amorphous HfO2 surface at a coverage of 6.7 F atoms per nm², surface Hf atom (bonded to 4 O and 2 F; 3.4 Å below the surface's top heavy atom) by HSE06 ΔSCF on r2SCAN+rVV10 geometries (remark: its lab check passed, but had no case like this; one small patch, and a learned potential made the glass; the surface is metastable, as it has a lower form; less sure for a transition metal in a compound) → Hf 4f7/2 binding energy shift relative to the substrate peak 0.92 eV